Simulation summary

crystal	system	functional	remark	result
hydroxylated (-111)-oriented monoclinic HfO2 surface with 2.3 × 10¹⁴ terminal and 2.3 × 10¹⁴ bridging OH per cm²	band of the bend of OH bonded to Hf (one mode per cell) at the reacting site before the step O-H* + WF6 → O-WF5* + HF, computational cell 1.3 nm² in area	r2SCAN+rVV10	-	proportion of the band due to the named motion 78 %
rock-salt MgO with 2 Be for Mg in 16 formula units	one quasi-random cell, (111) film at +2% biaxial strain, space group P1	r2SCAN+rVV10	not checked against measurements	normalised weight w_O at the valence band edge 0.97; relative contribution of O orbitals to the CB edge 0.50; relative contribution of Mg orbitals to the CB edge 0.40; relative contribution of Be orbitals to the CB edge 0.09
amorphous In2O3 (a-In2O3)	O atom (neighbours In at 2.14 Å (which has 6 O), In at 2.21 Å (6 O), In at 2.31 Å (6 O), In at 2.31 Å (6 O)), undefected host, quenched structure no. 3, broadening width 1 eV, energies corrected to reproduce the experimental peak in ZnO	LAK with a full core hole on r2SCAN geometries	such values missed their lab check; a learned potential made the glass	rising-edge energy at 0.25 Mb in the O K-edge absorption spectrum 531.25 eV; O K-edge XAS centroid (528–548 eV) 538.15 eV; position of the 1st of 2 absorption peaks at the O K edge 533.0 eV; photon energy of O K-edge absorption peak 2 of 2 537.4 eV
Pca2_1 ZrO2:Mo with 6.25% Mo and 3.12% charge-compensating vacancies, both on the cation sublattice	relaxed lattice parameters and positions (zero stress), one Zr29Mo2O64 SQS, no configurational averaging	r2SCAN+rVV10	-	V/N_cation 33.72 Å^3; average polar anion displacement relative to the fluorite structure 0.294 Å